Computed values

At the HSE06 on r²SCAN geometries level, an O atom (neighbours Ga at 1.80 Å (which has 4 O), Zn at 1.94 Å (4 O), Zn at 1.96 Å (4 O); 2.43 Å from the defect) at interstitial H (charge 0; as H on metal; nearest metals Zn at 1.8 Å, Ga at 2.3 Å, Zn at 2.4 Å, Ga at 2.5 Å and Ga at 3.3 Å) in amorphous phase of InGaZnO4 (270 K/ps quench) (remark: a learned potential made the glass; the structure isn't a minimum in HSE06; this form is never the stable one in HSE06) shows a net s spin on the atom (in its PAW sphere) of 0.004 electrons and a net p spin on the atom (in its PAW sphere) of 0.071 electrons.